DFT results

| compound | case | theory | remark | result |
|---|---|---|---|---|
| a-HfO2/a-In2O3 stack | Hf atom (bonded to 5 O at 1.97 to 2.46 Å and 1 N at 2.05 Å; bonded to the added N; 0.9 Å into the amorphous HfO2 from the interface) at an O vacancy with added NH (charge +4; 1.3 Å into the amorphous In2O3 from the interface) in a stack | PBEsol ΔSCF on HSE06 geometries | atoms' shifts narrowly missed their lab check; one small model of the interface; includes a wider rearrangement of the stack; atoms move off their sites; the passivant doesn't stay bonded at the defect; the frozen core made Hf's shifts 21% too large in test molecules | Hf 4f binding energy shift relative to the average inside the defect-free amorphous HfO2 0.23 eV; Hf 4f initial-state shift with respect to the average binding energy in the interior of the amorphous HfO2 without the defect 0.49 eV; core-hole relaxation contribution to the Hf 4f chemical shift vs. the defect-free a-HfO2 interior average -0.26 eV |
| V_O near the interface of m-HfO2 (001) over amorphous SiO2 | 2.2 Å into the amorphous SiO2 from interface 1, total charge +1, reaction: among the atoms of Si-H-Si, a step that breaks Hf-O, Hf-O, Si-O, Si-O and Si-H and forms Si-Si and O-H | r2SCAN + harmonic transition-state theory | one path at one site in one model; a more direct path may be much lower; may include a change elsewhere in the stack; the products have a lower arrangement; only H's modes are counted; no tunnelling; not checked against measurements | kr,H/kr,D at 125 °C 3.8; kr,H/kr,D at 400 °C 2.4 |
| non-crystalline HfO2 with 6.7 surface OH groups per square nanometer | (cyclopentadienyl)tris(dimethylamido)hafnium adsorbed on a full inhibitor layer of hexanethiol (bound by HexSH + OH* → C6H13S* + H2O; 4.2 per nm²), 1.19 nm² periodic slab model | optB88-vdW//r2SCAN+rVV10 | not checked against measurements; one patch of a glass that a learned potential made | non-dissociative adsorption energy (negative if bound) -0.97 eV |
| adsorbate-free Si(001)-(2x1) | band of the Si-C stretch of CH3 bonded to Si (mixed with the wag of SiH2 bonded to C and Ge; one mode per cell) at the reacting site after the step SiH3CH3(g) → SiH2CH3* + H* (at neighbouring atoms of two dimers in one row (bare Si and bare Ge)), slab model with a cell area of 2.4 nm² | rev-vdW-DF2 | the product may have lower forms | band position (harmonic approximation) 683 cm⁻¹ |
| otherwise H-covered 4H-SiC(000-1) | reaction SiH3CH3(g) → SiH2CH3* + H* (dissociative adsorption) at two neighbouring top atoms (bare C and bare C), 0.98 nm² cell | HSE06-D3(BJ)//r2SCAN+rVV10 | r2SCAN+rVV10 missed its lab check on barriers; a spin crossing wasn't calculated; its electronic state is in doubt | activation barrier from the adsorbed state 0.33 eV; transition-state energy relative to the separated reactants -0.13 eV; reverse activation energy 4.56 eV; energetic span of the reaction path (largest rise from any state to a later one) 0.33 eV |
| bare Mo(110) | Mo(CO)6 adsorbed on a full inhibitor layer of pyrrole (bound by pyrrole → C4H4N* + ½ H2; 4.6 per nm²), less one molecule per cell,, 1.54 nm² cell | r2SCAN+rVV10 | - | minimum O(molecule)–Mo(surface) distance 2.26 Å; precursor Mo height above the top non-hydrogen atom of the undisturbed layer 0.9 Å; net Bader charge on the adsorbed molecule -0.24 e |
| elementary step SiH2Cl* → SiH2* + Cl* at the Ni/Si-terminated (111) surface of NiSi | - | rev-vdW-DF2 | not checked against measurements | reaction energy with each species adsorbed separately -0.50 eV |
| gaseous GeCl2(OH)2 | name: dichlorodihydroxygermane | ωB97M-V without VV10//ωB97X-D3(BJ) | - | μ 0.74 D |